| formula | symmetry | system | functional | remark | result |
|---|---|---|---|---|---|
| amorphous phase of InGaZnO4 (3 K/ps quench) | - | Ga atom (bonded to 4 O; 3.52 Å from the defect) at interstitial H (charge +1; as a hydroxyl; nearest metals Ga at 2.4 Å, Zn at 2.5 Å, In at 2.9 Å, Zn at 3.0 Å and Ga at 3.3 Å) | LAK on r²SCAN geometries | such values missed their lab check; a learned potential made the glass; the sign means little, as η is near 1 | C_Q(⁷¹Ga) 12.6 MHz |
| F-terminated Ge(100)-(2×1) (one F per dimer atom) | - | etch step (*Ge)2(*GeF)GeF + H2O(g) → (*Ge)2(*GeF)Ge(OH) + HF(g) (H2O replacing F), cell area 1.28 nm² | HSE06-D3(BJ)//r²SCAN+rVV10 with a CCSD(T) cluster correction | r2SCAN+rVV10 missed its lab check on barriers | activation energy from the adsorbed state 0.88 eV; transition-state energy relative to the separated reactants 0.25 eV; reverse activation energy relative to the adsorbed products 0.64 eV; overall barrier height (greatest energy of any state above any preceding one, desorption steps included) 0.88 eV |
| GaP | - | Sb-for-Ga substitution, charge -1, spin 1/2, about C3v symmetry, nucleus: P with 4 Ga at 2.36 to 2.37 Å, 3.85 Å from the atom with the most spin, mean of 3 alike | DD-PBE0 on HSE06 geometries | - | Voronoi spin population of the atom 0.013 electrons |
| HfSe2 | P-3m1, trigonal | cleavage on the (0001) plane, 1T polytype, cleaved between atomic planes 3.10 Å apart, Se-terminated on both sides | rev-vdW-DF2 on rescaled r²SCAN+rVV10 geometries | not checked against measurements | ideal work of separation to form two surfaces relaxed with (1×1) periodicity 0.283 J m⁻²; rigid decohesion energy (sum over both surfaces, no relaxation) 0.283 J m⁻²; σ_max in rigid decohesion (estimated at the r2SCAN+rVV10 peak-traction opening) 1.34 GPa |
| HfZrO4 | Pc, monoclinic | Al-for-Hf substitution next to a W-for-Hf substitution, polar orthorhombic phase, Hf and Zr in alternate (001) planes, charge -1, spin 1, about C1 symmetry, nucleus: O with 1 W at 2.09 Å, 2 Zr at 2.14 to 2.29 Å and 1 Hf at 2.25 Å, 2.09 Å from the atom with the most spin | PBEsol on HSE06 geometries | the sign means little, as η is near 1 | ¹⁷O NQCC 1.49 MHz |
| zinc-blende SiGe | F-43m | C on Si's site next to interstitial H, an ordered alloy, charge 0, C3v symmetry, local vibrational mode: the 3rd highest of 4, 2-fold degenerate | RPBE at r²SCAN's lattice | - | harmonic frequency calculated in the 64-atom host supercell with one k-point 558 cm^-1 |
| pristine (111) facet of Ag | - | ordered monolayer of the thiol C11H24OS (R-SH → RS* + ½ H2, R = 11-hydroxyundecyl), molecular coverage 4.63 nm⁻², 1 per periodic cell | rev-vdW-DF2 | this kind of calculation missed its lab check; without the metal adatoms that real thiolates bind; such tilts were far too large | angle between the chain axis and the surface normal 38 ° |
| one Zr atom on free-standing monolayer 1H-MoS2 with Re in place of one Mo | - | - | rev-vdW-DF2 on r²SCAN+rVV10 geometries | the same calculation in r2SCAN+rVV10 missed its lab check | relative energy of the permeation transition state (reference: isolated atom) -1.95 eV; transition-state energy for passing through the sheet, relative to an adatom on the pristine sheet 1.45 eV |
| Pca2₁ Hf0.5Zr0.5O2 with 3.12% Ga on cation sites and 1.56% F on anion sites | - | σ = 0, single SQS configuration, Zr16Hf15GaO63F | r²SCAN+rVV10 | not checked against measurements | mean optical dielectric constant 4.85 |
| monoclinic ZrO2 | P21/c, monoclinic | Si-for-Zr substitution next to a Ti-for-Zr substitution, charge -1, spin 1/2, about C1 symmetry, nucleus: O with 1 Ti at 2.06 Å and 3 Zr at 2.18 to 2.31 Å, 2.06 Å from the atom with the most spin | HSE06 | - | ¹⁷O A_iso 2.84 MHz; anisotropic part b of the ¹⁷O hyperfine interaction (A∥ = a_iso + 2b) -1.47 MHz; ¹⁷O NQCC -0.81 MHz; electric field gradient asymmetry parameter 0.63; Voronoi spin population of the atom 0.008 electrons; p contribution to the site's PAW-sphere spin magnetisation -0.004 electrons |
| GaN(0001), with three Cl for every four top Ga atoms | - | one impact of a neutral 35 eV Ar atom, incident along the normal, on a line that passes 1.42 Å from Cl 1.8 Å above the top and 0.16 Å from Ga 0.1 Å below the top, slab at 0 K, depths below the host's highest atom, negative above it | r²SCAN molecular dynamics | the total energy wasn't well conserved; one trajectory, not a mean | rise in potential energy 215 fs into the simulation 13.52 eV; rise in potential energy 340.9 fs into the simulation 15.47 eV |
| F at the Ru(0001)/O-terminated α-quartz SiO2(0001) coincidence interface | - | solute coverage 1 atom per 0.82 nm², 13:4 coincidence cell, 13.9° rotation, SiO2 strained -0.9% and -0.9% | PBEsol | not checked against measurements; an idealized interface, with no sites tried inside the SiO2; a lower, rearranged form isn't counted; may depend strongly on the coverage | impurity segregation energy from substitutional solution in bulk ruthenium, energetically most favourable site (negative if bound) -4.22 eV |